Computed values

Q: What does r2SCAN on HSE06 geometries give for the Sn-Al pair (Sn_{C}–Al_{C}) in diamond (C) (charge 0, spin 1/2, about Cs symmetry, nucleus: C with 4 C at 1.50 to 1.62 Å and 1 Al at 2.11 Å, 2.98 Å from the atom with the most spin, mean of 2 alike)?
A: The site spin magnetisation (Voronoi-cell integration) is 0.000 electrons.

Task: estimate the HSE06 ΔSCF on r2SCAN+rVV10 geometries result for a surface Hf atom (bonded to 4 O and 2 F, and to F of the adsorbate; 1.1 Å below the adsorbate-free surface's top heavy atom) beside intact adsorbed CHF3 on F-terminated monoclinic HfO₂(001) (7.6 bridging F/nm²) (at a coverage of 0.95/nm²) (remark: its lab check passed, but had no case like this; one of several forms of this termination; the surface is metastable, as it has a lower form; less sure for a transition metal in a compound).
Answer: Hf 4f7/2 core-level shift with respect to the substrate line 0.25 eV